Calculated properties

compound  symmetry  case  theory  result
InSb  Immm  -1% biaxial strain in the (100) plane  DFT (PBEsol)  longest distance from Sb to its first shell of neighbours 3.194 Å; strain normal to the (100) plane 0.779 %
As3B4In4Sb5  Pmm2  -0.75% uniaxial strain parallel to [100]  DFT (r2SCAN)  longest distance from Sb to its first shell of neighbours 2.360 Å; mean transverse strain 0.226 %